DFT results

At the EAM (force field) level, AgCu₂Al (space group Pmmn) shows a volume per atom of 14.7 Å³ per atom.

According to r²SCAN, a Ge atom occupying a Si lattice site in TiNb₂Si₂ (space group P4/mbm) (substitution level 1/12) has an electronic density of states near the Fermi level (within about 0.4 eV) of 0.334 states/eV per atom.

According to GGA-PBEsol, La₃Cu₂Sn₂ (space group Immm) has a bulk modulus B_0 of 61 GPa.

At the r2SCAN+D3(BJ) level, an isolated sheet of Hf₃Te₂ (space group I4/mmm) (1 ML) shows a mean distance to the closest neighbouring atom of 2.943 angstrom, a height difference Δz between the highest and lowest atoms of 6.054 angstrom and a lattice parameter a of 3.683 angstrom.